First-principles data

* ZrPt2Ga (P6_3/mmc): PET-OMat-S (machine-learned potential) enthalpy of formation -0.99 eV atom⁻¹
* Nb4Mn3Fe (Pmmm): GGA-PBEsol length of lattice vector a 3.032 angstrom, b-axis length 4.278 angstrom, lattice constant c 8.532 angstrom, density 8.888 g/cc, average distance from each atom to its closest neighbor 2.612 angstrom, mean interatomic distance between niobium and its 8 nearest neighbouring atoms 2.619 angstrom